Computed values

LDA predicts that zirconium(IV) selenide (ZrSe$_2$) in P$\bar{3}$m1, No. 164 (remark: doubtful: it includes the strain energy of another functional's geometry) has an energy relative to the P42/nmc structure of -255.9 meV/atom.
GFN1-xTB (tight binding) gives zirconium disulphide (ZrS$_2$) in P2$_1$/c, No. 14 an energy relative to the P42/nmc structure of -50.01 meV/atom.
Buckingham (force field) gives anatase titanium(IV) oxide an energy relative to the P42/nmc structure of -64.52 meV/atom.